Calculated properties

L12 TaIr3 (Pm-3m); WC; formation energy per atom -0.69 eV atom⁻¹
Sn5Si3 (P-43m); PBEsol; formation energy per atom 0.13 eV atom⁻¹